Computed values

We ran r2SCAN+rVV10 on the reaction Co(CO)3(NO) → Co(CO)2(NO)* + CO on methylated amorphous SiO2 (a model of SiOCH), with 2.8 Si-CH3 and 1.4 OH per nm² (1.45 nm² cell) (remark: one patch of a glass that a learned potential made; the slab may have a lower form) and found that its newly formed Co-O bond length in the product is 2.12 angstrom.